Computed values

1. Si–N bond rupture upon HF attack on the silicon nitride model compound Si(NHSiH3)2(OH)-NHSiH3 in aqueous media, associative attack at 1 molar etchant, with 3 more water molecules included explicitly: ωB97M-V/SMD//B3LYP-D4 (remark: this method missed its lab check) Gibbs energy change ΔG for forming the prereaction complex from the separated reactants at 25 °C 32.5 kJ mol⁻¹, Gibbs free energy change at 25 °C from the separated reactants to transition state 1 (Si-F bond-forming step) 45.4 kJ mol⁻¹, relative free energy ΔG of the adduct IM1 at 25 °C (separated reactants taken as zero) -8.1 kJ mol⁻¹, relative Gibbs energy of the adduct INT2 (25 °C, separated reactants as zero) -4.8 kJ mol⁻¹, free energy of the second transition state (Si–N bond breaking) relative to the isolated reactants at 25 °C 2.5 kJ mol⁻¹, Gibbs free energy change from the separated reactants to the product complex at 25 °C -25.4 kJ mol⁻¹
2. non-crystalline Sc2O3, reaction Sc-O + H2O → Sc-OH + H-O of one molecule with one Sc-O bond, averaged over 3 representative bonds: r2SCAN+rVV10 (remark: this method missed its lab check on reaction energies; a learned potential made the glass; the search is unsure in glasses with a metal; many such bonds gave no path; at some sites the attacked bond doesn't fully break) ΔE_rxn (vs. free molecule + empty glass, negative = favourable) 1.08 eV